DFT results

Calculations on neutral Sb_Ga in zinc-blende gallium antimonide (F-43m) (32-atom cell, Sb-rich growth conditions) with r²SCAN (remark: doubtful: it includes the strain energy of another functional's geometry) yield a defect formation energy of 1.2 eV.
Calculations on a neutral Ta vacancy in TiTaAlC (P-3m1) (32-atom cell, from the pure elements) with MACE-MPA-0 (machine-learned potential) yield a defect formation energy of 4.0 eV.
With GGA-PBEsol, we obtain for neutral V_Ti in triclinic NbTiCN (P-1) (32 atoms per supercell, pure elements as reference) a defect formation energy of 4.7 eV.
Calculations on neutral Hg_As (site 2 of 2) in aktashite (Hg3Cu6As4S12) (25 atoms per supercell, pure elements as reference) with GGA-PBEsol yield a defect formation energy of 0.9 eV.
With PET-OMat-S (machine-learned potential), we obtain for neutral P_Fe (next to 12 Fe and 2 P) in schreibersite (triiron phosphide) (32-atom cell, Fe-rich growth conditions) a defect formation energy of 1.8 eV.
Calculations on neutral Nb_Ti in trigonal AlNbTiC (P-3m1) (32 atoms per supercell, pure elements as reference) with DFT-LDA yield a defect formation energy of 0.2 eV.
With PBEsol+D3(BJ), we obtain for neutral Al_As (next to 1 Al and 3 B) in trigonal BAl3P2As2 (P3m1) (32 atoms per supercell, pure elements as reference) a defect formation energy of 2.0 eV.
With PBE+D3, we obtain for neutral V_O (next to 1 Cd and 3 In) in cubic In4ZnCdO8 (F-43m) (28 atoms per supercell, pure elements as reference) (remark: doubtful: it includes the strain energy of another functional's geometry) a defect formation energy of 3.5 eV.